According to DFT-PBEsol, migration of the Zn_Ag–v_Ag pair in 3C-Ag (path: the lowest for long-range travel) (remark: a rival form or path lies close; this method missed its lab check) has a ΔVm (> 0 if the migration barrier rises under compression) of 2.2 Å³, a biaxial strain sensitivity of the activation energy for migration, (111) plane, tension positive, signed minimum over orientations of -24 meV/%, a biaxial strain sensitivity of the activation energy for migration, (111) plane, tension positive, signed maximum over orientations of -1 meV/%, a lowest (signed) strain coefficient of the migration energy among orientations, under uniaxial tension along [100] of -48 meV/% and a highest change in migration barrier per unit tensile strain over all orientations, uniaxial stress along [100] of 20 meV/%.
At the DFT-HSE06 level, an interstitial O atom close to the interface between SiO2 and 4H-SiC(11-20) (1.7 Å into the 4H-SiC from interface 2, bonded to 3 Si at charge +2, bonded to 1 C + 1 Si at charge -2) (remark: one site in one model) shows a net spin moment of the cell at charge -1 of 1 μB, an O–C bond length, the shortest bond of the O atom, in charge state -1 of 1.430 Å, a Q(O) from IAO analysis, charge state -1 of -0.66 e and a largest atomic Hirshfeld spin population, on C, charge state -1 of 0.58 μB.